Simulation summary

[PBEsol] NaScTe2 [P63/mmc]: formation energy from the elements = -1.16 eV per atom
[PBEsol] Ba2GaTaO6 [No. 225]: formation energy from the elements = -2.84 eV per atom
[PET-OMat-S (machine-learned potential)] ZnRh3 [No. 187]: formation energy from the elements = -0.09 eV per atom
[HSE06] PbGe3 [I-42d]: formation energy from the elements = 0.16 eV per atom
[AM05] Au2HgSnTeSe3 [No. 8] (remark: doubtful: it includes the strain energy of another functional's geometry): formation energy from the elements = -0.10 eV per atom
[HSE06] Ba2SrSnO [P4/mmm]: formation energy from the elements = -1.50 eV per atom
[PBEsol] BaZnOSe [No. 63]: formation energy from the elements = -1.80 eV per atom
[SevenNet-l3i5 (machine-learned potential)] ScInSb2Te6 [No. 44]: formation energy from the elements = -0.32 eV per atom
[LDA] CaRu2P2 [No. 139] (remark: doubtful: it includes the strain energy of another functional's geometry): formation energy from the elements = -0.98 eV per atom
[MS2] CaSb2 [No. 63] (remark: doubtful: it includes the strain energy of another functional's geometry): formation energy from the elements = -0.64 eV per atom
[LDA] CsRb3TeSe [I212121]: formation energy from the elements = -1.19 eV per atom
[PBEsol] RhPdAs [No. 129]: formation energy from the elements = -0.46 eV per atom
[r2SCAN] W2CuRh [No. 25]: formation energy from the elements = 0.11 eV per atom
[LDA] AgAu5Sn2 [No. 139] (remark: doubtful: it includes the strain energy of another functional's geometry): formation energy from the elements = -0.03 eV per atom
[r2SCAN] PtCuGa [No. 194]: formation energy from the elements = -0.38 eV per atom
[PET-OMAD-S (machine-learned potential)] GaAl2As3 [No. 71]: formation energy from the elements = -0.16 eV per atom
[PET-OMat-S (machine-learned potential)] Cd3Mg2SeTe4 [R3m]: formation energy from the elements = -0.65 eV per atom
[r2SCAN] ordered ZnSe0.25Te0.75 [No. 25]: formation energy from the elements = -0.62 eV per atom
[r2SCAN+rVV10] V2NiSi2 [Immm]: formation energy from the elements = -0.54 eV per atom
[LDA] Mn2FePb [No. 216] (remark: not the ground state; doubtful: it includes the strain energy of another functional's geometry): formation energy from the elements = 0.80 eV per atom
[PET-OMat-S (machine-learned potential)] Ca3CoC4 [No. 12] (remark: doubtful: it relaxed to a cell whose proportions differ from the given one's by over 8%): formation energy from the elements = -0.14 eV per atom
[HSE06] ordered In0.75Al0.25P0.5Sb0.5 [No. 8]: formation energy from the elements = -0.28 eV per atom
[PBEsol] SrEuIr4Ge4 [Cmmm]: formation energy from the elements = -0.70 eV per atom
[MACE-MPA-0 (machine-learned potential)] Na3GaP2O8 [No. 12]: formation energy from the elements = -2.33 eV per atom